Computed values

| Formula | Space group | Case | Theory | Remark | Result |
|---|---|---|---|---|---|
| 4H-SiC | - | Mg–C complex (Mg_{Si}–C_{Si}), 4H polytype, charge 0, spin 1, on the hexagonal site of Si and the quasi-cubic site of Si, about C1 symmetry, nucleus: C with 3 Si at 1.85 to 1.86 Å, with the most spin | HSE | the ground state is unsure | isotropic ¹³C hyperfine coupling a 47.2 MHz; axial ¹³C hyperfine coupling b (A∥ = a + 2b) 30.0 MHz; net spin on the atom (in its Voronoi cell) 0.730 electrons; net s spin on the atom (in its PAW sphere) 0.026 electrons; net p spin on the atom (in its PAW sphere) 0.368 electrons |
| reaction Co(iPr-amd)2* → Co(iPr-amd)* + iPr-amd* on Co/Si-terminated CoSi(100) precovered with 10.2 H per nm² | - | 1.56 nm² cell, iPr-amd: N,N'-diisopropylacetamidinate | harmonic transition-state theory on optB88-vdW//rev-vdW-DF2 | the same calculation in rev-vdW-DF2 missed its lab check on clean surfaces' barriers; close to its periodic image, so may depend on the cell's size; only an estimate, as no saddle converged; may be too fast, as any rise to the separated fragments isn't counted | log10 of the forward rate constant in s⁻¹ (200 °C) 13.0; log10 of the forward rate constant in s⁻¹ (300 °C) 13.1; log10 of the forward rate constant in s⁻¹ (400 °C) 13.1 |
| diamond(111), with one H on each top C atom | - | etch step (*C)3CH + O(g) → (*C)3C• + OH(g) (O• taking H), 0.88 nm² cell | r²SCAN+rVV10 | this method missed its lab check on barriers; a spin crossing wasn't calculated; no saddle was found; other bonds change too; semilocal DFT tends to lower or remove radicals' barriers; the barrier from the intact adsorbed state is unknown | overall barrier (largest rise from any state to a later one, desorption included) 4.17 eV |
| the reaction Ir(hfac)(CO)2* → Ir(CO)2* + hfac* on Ir(111) precovered with 5.6 CO per nm² | - | 1.61 nm² cell, hfac: hexafluoroacetylacetonate | optB88-vdW//rev-vdW-DF2 | the same calculation in rev-vdW-DF2 missed its lab check on clean surfaces' barriers; DFT didn't follow the whole path | activation barrier from the adsorbed reactant 0.67 eV; energy of the transition state relative to the gas-phase reactant -0.93 eV |
| reactant complex of the gas-phase insertion Al(CH3CH(CH3)O)(CH3)2 + GeH2 → Al(CH3CH(CH3)O)(GeH2CH3)(CH3) | - | singlet state | PW6B95-D3(BJ)//ωB97X-D3(BJ) | not checked against measurements | enthalpy at 298 K relative to the separated reactants -153.0 kJ/mol |
| Hf0.5Zr0.5O2 (Pca2₁) doped with Ti at 12.5% of the cation sublattice | - | film constrained in plane to the (001) net of the polar phase, biaxially strained by 0%, own lowest-energy orientation, alloy modeled by one Hf14Zr14Ti4O64 SQS | r²SCAN | not checked against measurements | shortest edge of the pseudocubic cell 5.009 Å; middle edge of the pseudocubic cell 5.055 Å; longest edge of the pseudocubic cell 5.266 Å |
| sinoite (Si2N2O) | - | Cr substituting for Si (Cr_{Si}), N↑ − N↓ equivalent to 1 μB at q = +1 and 2 μB at q = 0 | HISS | - | mass-weighted displacement ΔQ between the charge states (+1/0) 1.19 amu^½ Å; largest displacement of an atom between the charge states (+1/0) 0.12 Å |
| SiO2 (nitrided) on SiC (4H polytype, (11-20) plane) | - | O atom (bonded to 2 Si at 1.64 Å with an angle of 123°; 5.8 Å from the defect's centre; 3.8 Å into the amorphous SiO2 from the other interface) at interstitial H (charge +1; 3.1 Å into the amorphous SiO2 from the interface) in a stack | PBEsol ΔSCF on HSE06 geometries | atoms' shifts narrowly missed their lab check; one small model of the interface | core-level O 1s binding-energy shift (relative to the same atom without the defect) 0.43 eV; initial-state part of the O 1s shift (relative to the same atom without the defect) 0.43 eV; final-state (screening) part of the O 1s shift (relative to the same atom without the defect) 0.00 eV |
| TiSi | Pnma | free-standing wire, 1.02 nm across and running along [100],, longitudinal transport at 300 K, one 36-atom Ti18Si18 unit per period, from projections onto atom-centered spheres | r²SCAN | magnetic here, unlike the bulk, perhaps spuriously; functionals differ widely on its moments | share of the ballistic conductance (on the undercoordinated atoms) 74.0 % |
| the reaction CH3CH2OH* → CH3CH2O* + H* on Mo(110) precovered with 2.9 (CH3)3CN per nm² | - | 1.75 nm² cell | optB88-vdW//rev-vdW-DF2 | the same calculation in rev-vdW-DF2 missed its lab check on clean surfaces' barriers; any barrier to entering the layer is left out | energy of the transition state relative to the gas-phase reactant -0.33 eV |
| reaction Cu(dmap)* → Cu(CH3N(CH3)CH2C(CH3)O)* + H* on Al/Cu-terminated θ-CuAl2(101) | - | dmap: 1-dimethylamino-2-propoxide | harmonic transition-state theory on optB88-vdW//rev-vdW-DF2 | the same calculation in rev-vdW-DF2 missed its lab check on barriers; the barrier may be too low, as DFT didn't follow the whole path | log10 of the forward rate constant in s⁻¹ (200 °C) -2.9; log10 of the forward rate constant in s⁻¹ (300 °C) 0.0; log10 of the forward rate constant in s⁻¹ (400 °C) 2.1; log10 of the backward rate constant in s⁻¹ (300 °C, per site at unit coverages) 5.8 |
| Au adatom on freestanding monolayer 2H-WSe2 under 4% biaxial tensile strain | - | - | dielectric-dependent range-separated hybrid r²SCAN | a charge is only barely stable | most stable charge with Fermi level in mid gap 0.00 e; highest stable charge 1 e; lowest stable charge -1 e |
| diffusion of the pair of substitutional W and a vacancy on Si sites in bulk C54 TiSi2 | - | - | RPBE | not checked against measurements | migration barrier 0.90 eV |
| a-GaZnO (Ga:Zn = 1:2) | - | O atom (bonded to 2 Ga and 1 Zn; to 2 Ga and 2 Zn without the defect; 3.25 Å from the defect) at an O vacancy (charge +2; the missing O was bonded to 1 Ga and 2 Zn; nearest metals Zn at 1.9 Å, Ga at 2.2 Å, Zn at 2.6 Å, Ga at 3.2 Å and Ga at 3.9 Å) | r²SCAN | not checked against measurements; a learned potential made the glass; includes a lasting rearrangement of the glass; without the cell's charged background, about 0.2 eV higher per unit of positive charge; with the core hole its sign may differ | initial-state O 1s binding-energy shift (relative to its element's mean in the defect-free film) -0.18 eV; initial-state O 1s binding-energy shift (relative to the same atom without the defect) 0.09 eV |
| alpha-Al2O3 | R-3c | As on Al's site, net spin 1 μB at charge +1 and 0 μB at charge 0 | HISS | one charge is never the lowest (negative U); such values missed their lab check | relaxation energy (charge +1, from the geometry of charge 0) 1.55 eV; Huang Rhys factor (charge +1, from the geometry of charge 0) 21; effective phonon energy (charge +1, along the +1/0 configuration coordinate) 68 meV; relaxation energy (charge 0, from the geometry of charge +1) 1.77 eV; Huang Rhys factor (charge 0, from the geometry of charge +1) 23; effective phonon energy (charge 0, along the +1/0 configuration coordinate) 70 meV |
| aqueous conversion of [In(C2H3N3)2(OH)(H2O)3]²⁺ (octahedral, singlet, ligand bound by 2 ring N, protonated at ring N ×2) to [In(C2H3N3)2(OH)(H2O)4]²⁺ (pentagonal bipyramidal, singlet, ligand bound by 2 ring N, protonated at ring N ×2) | - | balanced by liquid water; ligand, in any protonation state: 1,2,4-triazole | LC-ωPBE-D3(BJ)/SMD//B3LYP-D4 with no outer waters | not checked against measurements | standard Gibbs energy change at 25 °C 10.2 kJ/mol |